DFT results

Calculations on the gas-phase dissociation MoH2F → MoHF + H with PBE0-D3(BJ)//ωB97X-D3(BJ) (remark: not checked against measurements) yield a BDE at 0 K of 2.47 eV.
With ωB97M-V//ωB97X-D3(BJ), we obtain for the gas-phase dissociation Zr(NHMe)4 → Zr(NHMe)3 + NHMe (remark: not checked against measurements) a BDE at 0 K of 3.94 eV.
Calculations on the Cl–F bond in gas-phase ClF with B2GP-PLYP-D3(BJ)//ωB97X-D3(BJ) (remark: not checked against measurements) yield a BDE at 0 K of 2.43 eV.
With r2SCAN-D4//ωB97X-D3(BJ), we obtain for RuFCl2 → RuCl2 + F (gas phase) (remark: not checked against measurements) a BDE at 0 K of 3.70 eV.
Calculations on the dissociation of RhS<sub>2</sub> into RhS and S in the gas phase with r2SCAN-D4//ωB97X-D3(BJ) (remark: not checked against measurements; a ground state's spin is unsure; a species has a lower, rearranged form) yield a BDE at 0 K of 3.77 eV.
With ωB97M-V//ωB97X-D3(BJ), we obtain for the gas-phase dissociation ZnCp → Zn + Cp (remark: not checked against measurements) a BDE at 0 K of 0.65 eV.
Calculations on the gas-phase dissociation CoCp(CO)(NH3) → Co(CO)(NH3) + Cp with PBE0-D3(BJ)//ωB97X-D3(BJ) (remark: not checked against measurements; the double hybrid and the other functionals disagree; a ground state's spin is unsure) yield a BDE at 0 K of 2.81 eV.
Calculations on the gas-phase dissociation PMe2(NCO) → PMe2 + NCO with ωB97M-V//ωB97X-D3(BJ) (remark: not checked against measurements) yield a BDE at 0 K of 3.91 eV.
Calculations on the loss of one Pd atom from Pd(OAc) to give OAc in the gas phase with CCSD(T)//ωB97X-D3(BJ) (remark: not checked against measurements) yield a BDE at 0 K of 3.02 eV.
Calculations on the dissociation of CoH<sub>2</sub>Cl into CoH<sub>2</sub> and Cl in the gas phase with PBE0-D3(BJ)//ωB97X-D3(BJ) (remark: not checked against measurements; a ground state's spin is unsure; a species has a lower, rearranged form) yield a BDE at 0 K of 2.12 eV.
With PBE0-D3(BJ)//ωB97X-D3(BJ), we obtain for the gas-phase dissociation Zr(SiMe3)Cl3 → Zr(SiMe3)Cl2 + Cl (remark: not checked against measurements) a BDE at 0 K of 5.24 eV.
Calculations on the gas-phase dissociation RuCpCl(CO)2 → RuCl(CO)2 + Cp with B2GP-PLYP-D3(BJ)//ωB97X-D3(BJ) (remark: not checked against measurements) yield a BDE at 0 K of 3.76 eV.
Calculations on the dissociation of FeOBr into FeBr and O in the gas phase with ωB97M-V//ωB97X-D3(BJ) (remark: not checked against measurements; unsure, as CCSD(T) disagrees; a ground state's spin is unsure) yield a BDE at 0 K of 4.46 eV.
With r2SCAN-D4//ωB97X-D3(BJ), we obtain for the gas-phase dissociation RuCpEt(CO) → RuEt(CO) + Cp (remark: not checked against measurements) a BDE at 0 K of 3.98 eV.
With ωB97M-V//ωB97X-D3(BJ), we obtain for the gas-phase dissociation SiMe3(OCH2CF3) → SiMe2(OCH2CF3) + CH3 (remark: not checked against measurements) a BDE at 0 K of 4.08 eV.
Calculations on the dissociation of NbOCl<sub>2</sub> into NbOCl and Cl in the gas phase with ωB97M-V//ωB97X-D3(BJ) (remark: not checked against measurements) yield a BDE at 0 K of 4.81 eV.